| Compound | Symmetry | System | Functional | Remark | Surface energy [J/m²] |
|---|---|---|---|---|---|
| HfZr5N6 | C2/m | (010) surface, 9.6 Å film | DFT (PBE) | doubtful: it includes the strain energy of another functional's geometry | 2.49 |